First-principles data

α-cristobalite SiO2 (101) with a trimethylsiloxy grafting density of 2.4 nm⁻² and a surface OH density of 2.4 nm⁻², Ga atom (bonded to 3 C, and to O of the surface) of intact adsorbed GaMe3, coverage 0.61 per nm² by PBEsol ΔSCF on r2SCAN+rVV10 geometries (remark: its lab check passed, but had no case like this; one of several forms of this termination; its calibration, in a metal, may not carry over) -> core-level Ga 2p3/2 binding energy (from the vacuum level of the adsorbate-free surface, calibrated to one measured line) 1121.15 eV
InGaZnO4 (amorphous), O atom (bonded to 2 Ga and 2 Zn; to 1 Ga and 3 Zn without the defect; 2.36 Å from the defect) at interstitial H (charge -1; as H on metal; nearest metals Ga at 1.7 Å, Zn at 1.7 Å, Zn at 2.8 Å, Ga at 3.1 Å and Zn at 3.2 Å) by r2SCAN meta-GGA (remark: such values missed their lab check; a learned potential made the glass; usually not the lowest form at this charge) -> quadrupole coupling C_Q of ¹⁷O -1.99 MHz, field-gradient asymmetry η 0.32